DFT results

[HSE06] Cu2ZnSnS4 [I-42m]: computed VBM–CBM gap = 1.32 eV
[HSE12s] O6PbRaTe(11-20) slab [P312, no. 149], 5.5 Å thick film (remark: doubtful: it includes the strain energy of another functional's geometry): specific surface energy = 0.82 J/m^2
[HISS] InTi8(001) slab [I4/mmm, no. 139], 5.9 Å thick film: E_vac − E_F = 3.69 eV
[HSEsol] ordered Mg2.5Zn0.5Ga2 [P4/mmm, no. 123]: density of states N(E) averaged over approximately E_F ± 0.4 eV = 0.308 states/eV per atom
[r²SCAN] GaSrZn3 [I4mm, no. 107], neutral Zn interstitial (Zn_i), 25-atom supercell, referenced to the pure elements: E_form = 1.30 eV
[HSE06] Cd2O6SiSn [R3, no. 146], Ga dopant on a Sn site (GaSn), 1 in every 4 substituted: computed width of the largest electronic gap close to E_F = 2.873 eV, total magnetic moment per cell = 1 Bohr magnetons, maximum local spin moment = 0.128 Bohr magnetons
[GGA-PBEsol] Co3IrNi2(11-20) slab [P3m1, no. 156], 6.4 Å thick film: specific surface energy = 2.81 J/m^2
[GGA-PBEsol] Se2SnTa(11-20) slab [P-6m2, no. 187], 5.1 Å thick film: specific surface energy = 0.98 J/m^2